[HSE06] rutile GeO2 (P42/mnm), interstitial N, in the lowest form on its migration path (remark: not checked against measurements): relaxation volume ΔV_rel of the -1 charge state, Fermi energy at the valence band edge = 14.3 Å³, relaxation volume ΔV_rel of the -1 charge state, Fermi energy at the conduction band edge = 5.9 Å³
[r2SCAN + transition-state theory with r2SCAN vibrations] CuAl (C2/m, #12), 0.2 at% Al above stoichiometry, axes chosen so that β = 125° (remark: this method missed its lab check on diffusion in compounds; leaves out a mechanism that could be faster; a lower path may exist): Arrhenius activation energy of the a-axis net-transport diffusion coefficient (not the tracer one) of Al at 300 °C = 1.90 eV, base-10 logarithm of the net-transport diffusion coefficient of aluminum along [100], as distinct from its tracer value, in cm²/s at 100 °C = -26.3, base-10 logarithm of the net-transport diffusion coefficient of aluminum along [100], as distinct from its tracer value, in cm²/s at 300 °C = -18.1, base-10 logarithm of the net-transport diffusion coefficient of aluminum along [100], as distinct from its tracer value, in cm²/s at 400 °C = -15.6, Arrhenius prefactor of the a-axis net-transport (non-tracer) diffusivity of Al = 0.03 cm²/s, activation volume for net-transport (non-tracer) diffusion of Al along the a axis = -0.04 atomic volumes
[rev-vdW-DF2] the reaction CCHC(C)O* → CCC(C)O* + H* on Mo(321): transition-state C–H bond length for the bond being broken = 1.61 Å, abs(ν_imag) at the TS, rigid slab = 939 cm-1, Bader charge on the adsorbate in the transition state (net) = -2.69 e, ZPE(TS) − ZPE(reactant state) = -0.15 eV
[HSE06 on r2SCAN+rVV10 geometries] free-standing (110) slab of tetragonal (P42/nmc) ZrO2 with 6 cation layers, indexing cell 3.6 Å × 3.6 Å × 5.2 Å, NH3 uptake of 2 per 26 Å² per side (remark: not checked against measurements; it may have no barrier to the lower form; sensitive to the arrangement of H; only metastable; the k-mesh can miss a band edge): electron affinity from the bulk CBM, averaged over both surfaces = 0.46 eV
[LDA] 5-layer stack of MoS2 in AbA CaC AbA BcB CaC stacking, stacking order: bottom → top, anions: uppercase (remark: not checked against measurements; the LDA lacks long-range dispersion): interlayer E_bind (per interface) = 12.59 meV/Å^2
[HSE06] wurtzite AlN with Ti on 8.33% of the cation sites and C on 8.33% of the anion sites, stress-free, one quasi-random Al44Ti4C4N44 cell (remark: the same calculation in r2SCAN+rVV10 missed its lab check): electromechanical coupling coefficient k_t² = 9.2 %
[optB88-vdW//rev-vdW-DF2] CH3CNC(CH3)NC(CH2)CH2 adsorbed on δ-Ni2Si(100) (b < a < c setting) with Ni termination (remark: the same calculation in rev-vdW-DF2 missed its lab check): formation energy referenced to gas-phase CH4, NH3 and H2 = 7.06 eV
[transition-state theory on ωB97M-V//r2SCAN+rVV10] OH-terminated amorphous InGaZnO4 (6.9 OH/nm²), reaction O-TaCl4* + H2O → O-TaCl3(OH)* + HCl (co-reactant's ligand exchange; following O-H* + TaCl5 → O-TaCl4* + HCl; the grafted Ta is bonded to one O and one OH of the surface), cell cross-section 1.16 nm² parallel to the surface (remark: r2SCAN+rVV10 missed its lab check on barriers; a higher saddle may lie on the way; one patch of a glass that a learned potential made; other bonds change too): log10 of the rate coefficient in s⁻¹ for crossing the barrier out of the adsorbed state at 100 °C = -2.6, log10 of the rate coefficient in s⁻¹ for crossing the barrier out of the adsorbed state at 200 °C = 1.0, log10 of the rate coefficient in s⁻¹ for crossing the barrier out of the adsorbed state at 300 °C = 3.3, log10 of the rate coefficient in s⁻¹ for crossing the barrier out of the adsorbed state at 400 °C = 5.0